DFT results

## monoclinic gallium(III) oxide, substitutional silver impurity at the gallium site, charge +1, spin 1/2, on the Ga site with 6 O at a mean 2.00 Å, about C1 symmetry, nucleus: O with 3 Ga at 1.92 to 2.13 Å and 1 Ag at 2.04 Å, 2.7 Å from the atom with the most spin
DD-PBE0 on HSE06 geometries results
¹⁷O isotropic hyperfine coupling constant: -13.9 MHz
¹⁷O anisotropic hfi parameter (A∥ − a)/2: -7.32 MHz
CQ(¹⁷O): -5.36 MHz
local spin population from Voronoi analysis: 0.039 electrons

## monoclinic hafnia (P21/c), substitutional lutetium impurity at the hafnium site next to a substitutional tungsten impurity at the hafnium site, charge -1, spin 1, about C1 symmetry, nucleus: O with 1 W at 1.99 Å, 1 Hf at 2.03 Å and 1 Lu at 2.27 Å, 1.99 Å from the atom with the most spin
DD-PBE0 on HSE06 geometries results
¹⁷O isotropic hyperfine coupling constant: 0.12 MHz
¹⁷O anisotropic hfi parameter (A∥ − a)/2: -2.65 MHz
CQ(¹⁷O): -2.70 MHz
local spin population from Voronoi analysis: 0.064 electrons